Computed values

When the reaction Si2H6(g) → SiH3* + SiH3* (dissociative adsorption) at the two atoms of the upper terrace's last dimer (bare Si and bare Si) on otherwise H-covered Si(001)-2×1 with rebonded SB steps (4.73 nm² cell) is calculated with HSE06-D3(BJ)//r²SCAN+rVV10 (remark: r2SCAN+rVV10 missed its lab check on barriers), the activation barrier (from the adsorbed state) is 0.54 eV, the transition-state energy (relative to the separated reactants) is 0.03 eV, the reverse barrier is 2.74 eV and the overall barrier (largest rise from any state to a later one) is 0.54 eV.